Calculated properties

1. (10-10)-oriented PdNi2 surface (P-3m1, No. 164), d_slab = 6.9 Å: r2SCAN net moment 0.63 μB/atom